formula; symmetry; system; method; remark; result
adsorbate-free W(110); -; "band of the bend of CH bonded to two C and W (the 6th highest in wavenumber of 7 such; one mode per cell) at the reacting site after the step aniline → NHPh* + H* (aniline dissociates at a bond to H), simulation cell of 1.1 nm²"; r2SCAN+rVV10; "such values missed their lab check in r2SCAN+rVV10; the product may have lower forms"; harmonic wavenumber 786 cm⁻¹
α-cristobalite SiO2(101) with 4.9 single silanols per nm²; -; "gain peak (mostly the O-H stretch of weakly hydrogen-bonded OH bonded to Si) in the infrared difference spectrum (after less before, reacting groups only, field normal to the surface, 20 cm-1 line width) of the step O-SiMe3* + Si2Cl6 → O-Si(SiCl3)Cl2* + SiMe3Cl (earlier: SiMe3(NMe2) binds at O-H and loses NMe2 as HNMe2; SiCl3 = trichlorosilyl), 1.6 nm² cell"; r2SCAN+rVV10; "such values missed their lab check in r2SCAN+rVV10; the product may have lower forms"; harmonic wavenumber 3759 cm⁻¹
otherwise H-covered Si(001)-2×1; -; band of the antisymmetric C-H stretch of CH3 bonded to Si (2 modes per cell) at the reacting site after the step SiH3CH3(g) → SiH3* + CH3* (at the two atoms of one dimer (bare Si and bare Si)), 2.4 nm² cell; r2SCAN+rVV10; the product may have lower forms; "intensity-weighted centroid of the harmonic frequencies 3112 cm⁻¹; band position with Morse anharmonic correction 2983 cm⁻¹; harmonic wavenumber with deuterium substituted for hydrogen 2302 cm⁻¹"
wurtzite ZnO; P63mc; Ga on Zn's site next to N on O's site, charge 0, Cs symmetry, local vibrational mode: the 3rd highest of 4, mainly a stretch of Zn-N; DFT-r2SCAN; "its lab check passed, but had no case like this; may lie within the host's longitudinal optical band"; harmonic wavenumber 600 cm⁻¹
adsorbate-free Mo(110); -; loss peak (mostly the antisymmetric deformation of CH3 bonded to three Mo) in the infrared difference spectrum (after less before, reacting groups only, field normal to the surface, 20 cm-1 line width) of the step Me* → CH2* + H* (earlier: Me is adsorbed alone), simulation cell of 1.1 nm²; r2SCAN+rVV10; "such values missed their lab check in r2SCAN+rVV10; the product may have lower forms"; harmonic wavenumber 1296 cm⁻¹
β-Si3N4(0001) with 6.0 NH2 and 6.0 NH per nm²; -; "band of the Mo-N stretch of N bonded to two C and Mo (mixed with the skeletal bend at Mo bonded to four N; the higher in wavenumber of 2 such; one mode per cell) at the reacting site after the step N-H* + Mo(NtBu)2(NMe2)2 → N-Mo(NtBu)2(NMe2)* + HNMe2, 1.5 nm² cell"; rev-vdW-DF2; "such values missed their lab check in r2SCAN+rVV10; the product may have lower forms"; harmonic wavenumber 565 cm⁻¹
aluminum nitride; -; magnesium incorporated on the aluminum sublattice paired with a hydrogen interstitial defect (Mg_{Al}–Hᵢ), charge 0, Cs symmetry, local vibrational mode: the highest of 3, mainly a stretch of N-H; RPBE at r2SCAN's lattice; -; harmonic wavenumber 3143 cm⁻¹
ordered Hf₀.₅Zr₀.₅O₂; No. 7; carbon incorporated on the oxygen sublattice paired with carbon incorporated on the oxygen sublattice (C_{O}–C_{O}), polar orthorhombic phase, Hf and Zr in alternate (001) planes, charge +4, at a 4-fold site of O, C1 symmetry, local vibrational mode: the highest of 4, shared by the defect's C and C; DFT-r2SCAN; "its lab check passed, but had no case like this; the structure may be metastable in r2SCAN"; "harmonic wavenumber 1498 cm⁻¹; harmonic frequency with both ¹²C atoms of the defect replaced by ¹³C 1440 cm⁻¹"
hydroxylated (001) surface of monoclinic HfO₂ with 7.6 bridging OH groups per nm²; -; "loss peak (mostly the O-H stretch of weakly hydrogen-bonded OH bonded to two Hf) in the infrared difference spectrum (after less before, reacting groups only, field normal to the surface, 20 cm-1 line width) of the step O-H* + O-HfCl3* → (O)2HfCl2* + HCl (earlier: HfCl4 binds at O-H and loses Cl as HCl; one surface proton had also moved), simulation cell of 1.1 nm²"; r2SCAN+rVV10; "such values missed their lab check in r2SCAN+rVV10; the product may have lower forms"; harmonic wavenumber 3731 cm⁻¹
2H-tungsten diselenide; No. 194; chlorine incorporated on the selenium sublattice paired with oxygen incorporated on the selenium sublattice (Cl_{Se}–O_{Se}), 2H polytype, at the measured lattice, charge +1, C3v symmetry, local vibrational mode: the highest of 4; RPBE; -; harmonic wavenumber 498 cm⁻¹
uncovered rutile SnO₂(110) slab; -; band of the symmetric Mo-O stretch of O bonded to Mo and two Sn (one mode per cell) at the reacting site after the step MoO2Cl2 → MoO2Cl* + Cl*, simulation cell of 1.3 nm²; rev-vdW-DF2; "such values missed their lab check in r2SCAN+rVV10; the product may have lower forms"; harmonic wavenumber 599 cm⁻¹
2H-molybdenum disulphide; No. 194; nitrogen incorporated on the sulfur sublattice paired with tungsten incorporated on the molybdenum sublattice (N_{S}–W_{Mo}), 2H polytype, at the measured lattice, charge -1, Cs symmetry, local vibrational mode: the 4th highest of 4, mostly of atoms other than the defect's N, in a phonon gap; DFT-r2SCAN; its lab check passed, but had no case like this; harmonic wavenumber 248 cm⁻¹